Simulation summary

DD-PBE0 on HSE06 geometries run on cubic Y2O3 (space group No. 206), complex formed by substitutional N on the O site and an Y vacancy, charge -3, spin 1/2, on the Y site with 6 O at a mean 2.28 Å, about C1 symmetry, nucleus: O with 4 Y at 2.27 to 2.29 Å, 3.15 Å from the atom with the most spin finished: isotropic ¹⁷O hyperfine constant A_iso = -1.70 MHz, axial component of the ¹⁷O hyperfine tensor, (A∥ − A_iso)/2 = -1.13 MHz, ¹⁷O quadrupole coupling constant = -0.87 MHz, local spin population from Voronoi analysis = 0.005 electrons
PBEsol on HSE06 geometries run on alpha-Al2O3, Rh interstitial, charge +2, spin 1/2, about Ci symmetry, nucleus: O with 4 Al at 1.85 to 1.98 Å, 4.67 Å from the atom with the most spin, mean of 2 alike finished: isotropic ¹⁷O hyperfine constant A_iso = -4.63 MHz, axial component of the ¹⁷O hyperfine tensor, (A∥ − A_iso)/2 = -0.94 MHz, ¹⁷O quadrupole coupling constant = 2.13 MHz, local spin population from Voronoi analysis = 0.006 electrons
HSE06 run on beta-Ga2O3, complex formed by substitutional Al on the Ga site and substitutional Fe on the Ga site, charge 0, spin 5/2, on the Ga site with 6 O at a mean 2.00 Å and the Ga site with 6 O at a mean 2.00 Å, about C1 symmetry, nucleus: O with 2 Ga at 1.83 to 1.95 Å and 1 Fe at 1.96 Å, 1.96 Å from the atom with the most spin finished: isotropic ¹⁷O hyperfine constant A_iso = -13.2 MHz, axial component of the ¹⁷O hyperfine tensor, (A∥ − A_iso)/2 = -2.55 MHz, ¹⁷O quadrupole coupling constant = 4.42 MHz, EFG asymmetry parameter η = 0.65, local spin population from Voronoi analysis = 0.135 electrons, integrated s spin density inside the atomic PAW sphere = 0.008 electrons
PBEsol on HSE06 geometries run on MgO (space group Fm-3m), F on O's site next to a vacancy of Mg, charge +2, spin 3/2, about C2v symmetry, nucleus: O with 6 Mg at 2.04 to 2.14 Å, 2.95 Å from the atom with the most spin, mean of 2 alike (remark: HSE06, which gave the structure, may spread the hole too far) finished: isotropic ¹⁷O hyperfine constant A_iso = -0.36 MHz, axial component of the ¹⁷O hyperfine tensor, (A∥ − A_iso)/2 = -2.23 MHz, ¹⁷O quadrupole coupling constant = -0.68 MHz, local spin population from Voronoi analysis = 0.043 electrons
PBEsol on HSE06 geometries run on alpha-quartz SiO2 (space group P3221), Zr on Si's site next to interstitial Cu, charge 0, spin 1/2, about C1 symmetry, nucleus: O with 1 Si at 1.59 Å and 1 Zr at 2.00 Å, 2.44 Å from the atom with the most spin (remark: this charge is never the stable one) finished: isotropic ¹⁷O hyperfine constant A_iso = -42.3 MHz, axial component of the ¹⁷O hyperfine tensor, (A∥ − A_iso)/2 = -15.9 MHz, ¹⁷O quadrupole coupling constant = -2.20 MHz, local spin population from Voronoi analysis = 0.113 electrons
PBEsol on HSE06 geometries run on HfSiO4 (space group I41/amd), B on Si's site next to B on Si's site, charge -1, spin 1/2, about C1 symmetry, nucleus: O with 1 B at 1.50 Å and 2 Hf at 2.08 to 2.22 Å, 2.86 Å from the atom with the most spin (remark: this charge is never the stable one) finished: isotropic ¹⁷O hyperfine constant A_iso = -3.43 MHz, axial component of the ¹⁷O hyperfine tensor, (A∥ − A_iso)/2 = -10.6 MHz, ¹⁷O quadrupole coupling constant = -3.06 MHz, local spin population from Voronoi analysis = 0.067 electrons
HSE06 run on monoclinic ZrO2, substitutional Ru on the Zr site, charge +2, spin 1, about C1 symmetry, nucleus: O with 1 Ru at 1.90 Å and 2 Zr at 2.21 to 2.22 Å, 1.9 Å from the atom with the most spin (remark: the ground state is unsure) finished: isotropic ¹⁷O hyperfine constant A_iso = -8.51 MHz, axial component of the ¹⁷O hyperfine tensor, (A∥ − A_iso)/2 = -13.9 MHz, ¹⁷O quadrupole coupling constant = -6.65 MHz, EFG asymmetry parameter η = 0.42, local spin population from Voronoi analysis = 0.216 electrons, integrated s spin density inside the atomic PAW sphere = 0.003 electrons
r2SCAN on HSE06 geometries run on orthorhombic HfO2 (space group No. 29), complex formed by substitutional Mg on the Hf site and substitutional Ta on the Hf site, charge -2, spin 1/2, about C1 symmetry, nucleus: O with 3 Hf at 2.11 to 2.20 Å and 1 Ta at 2.24 Å, 2.24 Å from the atom with the most spin (remark: the electron may be partly the host's own; in a test radical the isotropic part was over 25% off the all-electron value) finished: isotropic ¹⁷O hyperfine constant A_iso = -4.28 MHz, axial component of the ¹⁷O hyperfine tensor, (A∥ − A_iso)/2 = -3.95 MHz
HSE06 run on zircon-type ZrSiO4, substitutional P on the Si site, charge 0, spin 1/2, about Cs symmetry, nucleus: O with 1 P at 1.55 Å and 2 Zr at 2.24 to 2.35 Å, 4.35 Å from the atom with the most spin, mean of 2 alike (remark: this charge is never the stable one) finished: isotropic ¹⁷O hyperfine constant A_iso = -2.87 MHz, axial component of the ¹⁷O hyperfine tensor, (A∥ − A_iso)/2 = -0.18 MHz, ¹⁷O quadrupole coupling constant = -5.54 MHz, EFG asymmetry parameter η = 0.36, local spin population from Voronoi analysis = 0.001 electrons
r2SCAN on HSE06 geometries run on tetragonal SrTiO3, substitutional Pd on the Ti site, charge -1, spin 1/2, about C1 symmetry, nucleus: O with 1 Ti at 1.88 Å, 1 Pd at 2.01 Å and 4 Sr at 2.67 to 2.86 Å, 2.01 Å from the atom with the most spin (remark: some of the distortion may be the host's own; in a test radical the isotropic part was over 25% off the all-electron value) finished: isotropic ¹⁷O hyperfine constant A_iso = -22.3 MHz, axial component of the ¹⁷O hyperfine tensor, (A∥ − A_iso)/2 = -3.19 MHz
r2SCAN on HSE06 geometries run on HfZrO4 (space group Pc), Ga on Hf's site next to La on Zr's site, polar orthorhombic phase, Hf and Zr in alternate (001) planes, charge -1, spin 1/2, about C1 symmetry, nucleus: O with 1 Ga at 1.93 Å, 1 Zr at 2.10 Å, 1 O at 2.13 Å and 1 La at 2.43 Å, 2.13 Å from the atom with the most spin (remark: this charge is never the stable one; in a test radical the isotropic part was over 25% off the all-electron value) finished: isotropic ¹⁷O hyperfine constant A_iso = -76.9 MHz, axial component of the ¹⁷O hyperfine tensor, (A∥ − A_iso)/2 = -68.9 MHz
PBEsol on HSE06 geometries run on bixbyite In2O3 (space group No. 206), complex formed by substitutional N on the O site and an In vacancy, charge 0, spin 1, on the In site with 6 O at a mean 2.19 Å, about C1 symmetry, nucleus: O with 1 N at 1.24 Å, 1.24 Å from the atom with the most spin finished: isotropic ¹⁷O hyperfine constant A_iso = -12.4 MHz, axial component of the ¹⁷O hyperfine tensor, (A∥ − A_iso)/2 = 24.7 MHz, ¹⁷O quadrupole coupling constant = -6.81 MHz, local spin population from Voronoi analysis = 0.581 electrons
DD-PBE0 on HSE06 geometries run on α-quartz GeO2, complex formed by substitutional N on the O site and substitutional N on the O site, charge +1, spin 1/2, about C1 symmetry, nucleus: O with 2 Ge at 1.72 to 1.75 Å, 3.66 Å from the atom with the most spin finished: isotropic ¹⁷O hyperfine constant A_iso = -4.02 MHz, axial component of the ¹⁷O hyperfine tensor, (A∥ − A_iso)/2 = -1.54 MHz, ¹⁷O quadrupole coupling constant = -7.82 MHz, local spin population from Voronoi analysis = 0.008 electrons
HSE06 run on monoclinic InGaZnO4 (space group No. 10), substitutional Co on the Ga site, Ga and Zn ordered in rows, charge -1, spin 3/2, about Cs symmetry, nucleus: O with 1 Co at 2.02 Å and 3 In at 2.16 to 2.19 Å, 2.02 Å from the atom with the most spin finished: isotropic ¹⁷O hyperfine constant A_iso = -14.7 MHz, axial component of the ¹⁷O hyperfine tensor, (A∥ − A_iso)/2 = -2.09 MHz, ¹⁷O quadrupole coupling constant = 0.56 MHz, EFG asymmetry parameter η = 0.77, local spin population from Voronoi analysis = 0.047 electrons, integrated s spin density inside the atomic PAW sphere = 0.005 electrons
HSE06 run on rutile TiO2 (space group P42/mnm), Ru on Ti's site, charge 0, spin 1, about D2h symmetry, nucleus: O with 3 Ti at 1.95 to 1.98 Å, 4.08 Å from the atom with the most spin, mean of 8 alike finished: isotropic ¹⁷O hyperfine constant A_iso = -0.25 MHz, axial component of the ¹⁷O hyperfine tensor, (A∥ − A_iso)/2 = -0.30 MHz, ¹⁷O quadrupole coupling constant = 1.71 MHz, EFG asymmetry parameter η = 0.87, local spin population from Voronoi analysis = 0.002 electrons, p-orbital spin population in the atom's PAW sphere = 0.002 electrons